DFT results

crystal & space group & case & functional & calculated band gap [eV] & lab value \\
\hline
β-cristobalite-type GeO$_2$ & I$\bar{4}$2d, No. 122 & - & DFT (PBEsol) & 3.60 & GeO2 (rutile, P42/mnm): band gap 4.68 eV \\
Au2InSn & - & (11-20) film, about 8 Å thick (on the ordered crystal's own axes), with Ag for the outermost In & HSE03 & 0.00 & - \\
CsK2Au2 & - & (100) film, about 10 Å thick (on the ordered crystal's own axes), with Na for the outermost K & HSE06 hybrid DFT & 0.00 & - \\
orthorhombic LaO$_3$Y(001) surface & Pnma, No. 62 & 5.8 Å thick layer & r2SCAN meta-GGA & 3.51 & - \\